Calculations on thermal ALD of Mo on Mo(110) from Mo(PhEt)2, then O3, then H2 (doses: 10 Pa for 2 s then 100 Pa for 10 s then 100 Pa for 10 s, with 5 s purges, PhEt: ethylbenzene) with a mean-field microkinetic model on optB88-vdW//rev-vdW-DF2 (worse than guessing on published processes) (remark: this model missed its lab check; the model has no sink for the precursor's carbon, so any that stays limits growth; saturation is unsure, as dense layers rebuild the surface; no growth of Mo, with solid MoO2 favoured; that may be false, as this functional puts deposition too far uphill) yield a net Mo loading per cycle at T = 100 °C of 0.00 atoms/nm².